Calculated properties

At the RPBE//rev-vdW-DF2 level, CCHCHCHCCCH$_2$CO on the (211) surface of rhodium (remark: the same calculation in rev-vdW-DF2 missed its lab check) shows a formation energy relative to CH$_4$(g), H$_2$O(g) and H$_2$(g) of 10.78 eV. According to r²SCAN+rVV10//rev-vdW-DF2, RhCl adsorbate on Si-terminated RhSi(011) with the MnP structure (lattice axes b < a < c) (remark: the same calculation in rev-vdW-DF2 missed its lab check; some starts fell apart, so it may be short-lived) has a formation energy with Rh(s), HCl(g) and H$_2$(g) as reference states of -0.77 eV. At the DFT-r2SCAN level, interstitial O$_2$ in a-InGaZnO with In:Ga:Zn = 3:1:1 (mean over sites beside voids, Fermi level at the conduction band minimum, against O2 gas) (remark: a learned potential made the glass; not checked against measurements, and a related check on crystals missed; without dispersion) shows a ΔE$_f$ (charge 0) of 0.53 eV, a ΔE$_f$ (charge -1) of 0.38 eV and a ΔE$_f$ (charge -2) of 0.42 eV. According to optB88-vdW//rev-vdW-DF2, SiHF* on Si-terminated TiSi$_2$(021) (C49 phase, cell with a < c < b) (remark: the same calculation in rev-vdW-DF2 missed its lab check) has a formation energy relative to HF(g), SiH$_4$(g) and H$_2$(g) of -1.70 eV. According to DFT-r2SCAN, the F dopant at the O site of amorphous Ga-Zn-O with cation ratio Ga:Zn = 2:1 (at an O site originally bonded to Ga at 1.84 Å, Ga at 1.86 Å, Ga at 1.87 Å, Fermi level at the conduction band minimum, against ½F2 and ½O2) (remark: a learned potential made the glass; not checked against measurements; one site in one model; the ion has left its site, so it's more like an interstitial near a neutral vacancy) has a ΔE$_f$ (charge -1) of 0.97 eV. According to HISS, the N dopant at the O site of amorphous In-Zn-O with cation ratio In:Zn = 1:3 (at an O site originally bonded to Zn at 1.95 Å, Zn at 2.00 Å, Zn at 2.03 Å, In at 2.05 Å, Fermi level at the conduction band minimum, against ½N2 and ½O2) (remark: a learned potential made the glass; not checked against measurements, and a related check on crystals missed; one site in one model) has a ΔE$_f$ (charge +1) of 5.97 eV and a ΔE$_f$ (charge -1) of 3.60 eV. At the r²SCAN+rVV10//rev-vdW-DF2 level, surface-bound TaBr on aluminum-terminated Al$_3$Ta(110) (remark: the same calculation in rev-vdW-DF2 missed its lab check) shows a formation energy with Ta(s), HBr(g) and H$_2$(g) as reference states of -0.33 eV. At the DD-PBE0 level, molecular O$_2$ at an interstitial site in a-InGaZnO$_4$ with a reduced density of 5.53 g/cm³ (at a site beside a void where it rests at charge 0 as a triplet O2 molecule, with O bonded to no metal, and O bonded to no metal, Fermi level at the conduction band minimum, against O2 gas) (remark: a learned potential made the glass; not checked against measurements, and a related check on crystals missed; without dispersion; one site in one model; includes a lasting rearrangement of the glass) shows a ΔE$_f$ (charge -2) of -1.22 eV. At the r²SCAN+rVV10//rev-vdW-DF2 level, nickel–CH$_3$N(CH$_3$)CHCH(CH$_3$)O fragment on the Ni/Si-terminated NiSi(111) surface (remark: the same calculation in rev-vdW-DF2 missed its lab check) shows a ΔE$_f$ (vs. Ni(s), CH$_4$(g), H$_2$O(g), NH$_3$(g), H$_2$(g)) of 2.68 eV. At the r²SCAN+rVV10//rev-vdW-DF2 level, surface-bound SiBr$_2$N(CH$_3$)$_2$ on silicon-terminated Mo$_3$Si(110) (remark: the same calculation in rev-vdW-DF2 missed its lab check) shows a formation energy with gas-phase CH$_4$, NH$_3$, SiH$_4$, HBr and H$_2$ molecules as reference of -1.90 eV. According to RPBE//rev-vdW-DF2, Mo(HI)NI2 adsorbed on Mo/N-terminated β-Mo2N(001) (remark: the same calculation in rev-vdW-DF2 missed its lab check; some starts fell apart, so it may be short-lived) has a formation energy relative to Mo(s), HI(g), NH$_3$(g) and H$_2$(g) of -1.82 eV. At the DFT-r2SCAN level, the F dopant at the O site of amorphous In-Zn-O with cation ratio In:Zn = 2:1 (at an O site originally bonded to In at 2.09 Å, In at 2.22 Å, In at 2.25 Å, Zn at 2.47 Å, Fermi level at the conduction band minimum, against ½F2 and ½O2) (remark: a learned potential made the glass; not checked against measurements; one site in one model; includes a lasting rearrangement of the glass) shows a ΔE$_f$ (charge +1) of -1.84 eV. According to HISS, amorphous indium gallium zinc oxide (In:Ga:Zn = 2:1:2 in atomic ratio) with interstitial fluorine (at a site where it rests at charge -1 as a fluoride ion, with F bonded to In at 2.13 Å, In at 2.32 Å, Fermi level at the conduction band minimum, against ½F2) (remark: a learned potential made the glass; not checked against measurements; one site in one model) has a ΔE$_f$ (charge -1) of -3.68 eV. According to DFT-r2SCAN, the F dopant at the O site of amorphous In-Zn-O with cation ratio In:Zn = 1:5 (at an O site originally bonded to Zn at 1.96 Å, Zn at 1.99 Å, Zn at 2.01 Å, Zn at 2.09 Å, Fermi level at the conduction band minimum, against ½F2 and ½O2) (remark: a learned potential made the glass; not checked against measurements; one site in one model) has a ΔE$_f$ (charge +1) of -1.30 eV. According to RPBE//rev-vdW-DF2, CoH(PF$_2$)* on Al/Co-terminated CoAl(110) (remark: the same calculation in rev-vdW-DF2 missed its lab check; some starts fell apart, so it may be short-lived) has a formation energy relative to Co(s), HF(g), PH$_3$(g) and H$_2$(g) of -1.29 eV. According to DFT-r2SCAN, self-trapped holes (a peroxide at charge +2) in amorphous In-Ga-Zn oxide (In:Ga:Zn = 1:3:2) (on atoms within a few Å of an O site at the top of the valence band, originally bonded to Ga at 1.82 Å, Zn at 1.91 Å, Zn at 2.07 Å, Fermi level at the conduction band minimum, against the perfect film) (remark: a learned potential made the glass; not checked against measurements, and a related check on crystals missed; a single hole may be bound too weakly; one site in one model; the holes would rather be in the valence band) has a ΔE$_f$ (charge +1) of 1.88 eV.